When substitutional ruthenium on the indium site in ordered In0.75Al0.25As (space group P-43m) (atomically ordered alloy) is calculated with r2SCAN+rVV10, the distance from the Ru atom to its nearest neighbour, As (charge +1) is 2.38 Å, the displacement of the Ru atom from the lattice site (charge +1) is 0.02 Å, the distance from the Ru atom to its nearest neighbour, As (charge 0) is 2.40 Å and the displacement of the Ru atom from the lattice site (charge 0) is 0.07 Å.
When the reaction N-GaMe2* + H → N-GaMe* + CH4 (ligand's removal by a hydrogen atom; following N-H* + GaMe3 → N-GaMe2* + CH4; the grafted Ga is bonded to one N and one NH2 of the surface) on GaN(10-10), with one NH2 on each top Ga and one H on each top N (0.99 nm² cell) is calculated with r2SCAN+rVV10 (remark: not checked against measurements; that state lies past the path's highest saddle), the adsorption energy before reaction (negative if bound) is -0.06 eV.
We ran LAK on r2SCAN geometries on an O atom (bonded to 3 Ga; 1.95 Å from the defect) at an O vacancy (charge +2; the missing O was bonded to 3 Ga; nearest metals Ga at 2.2 Å, Ga at 2.4 Å, Ga at 2.7 Å, Ga at 3.4 Å and Ga at 3.5 Å) in amorphous Ga2O3 (remark: such values missed their lab check; a learned potential made the glass) and found that its quadrupole coupling C_Q of ¹⁷O is 4.66 MHz.
When gaseous Ti(NEtMe)⁺ (triplet, rearranged, cation of: (ethylmethylamido)titanium) is calculated with PBE0-D3(BJ)//ωB97X-D3(BJ) (remark: the singlet is spin-contaminated, so the true gap is probably about twice this), the electronic energy of the singlet relative to the triplet is 0.40 eV.